DFT results

With DFT-PBEsol, we obtain for aluminum atoms randomly occupying silicon lattice sites in NiSi2 (Fm-3m, #225) (2.9 per 100 lattice sites, or 4% of the Si sites) a smallest nearest-neighbour separation between aluminum atoms of 2.70 Å, a shortest Al–Ni distance of 2.38 Å, a shortest Al–Si distance of 2.65 Å, a smallest nearest-neighbour separation between nickel atoms of 3.70 Å, a shortest Ni–Si distance of 2.29 Å and a smallest nearest-neighbour separation between silicon atoms of 2.65 Å.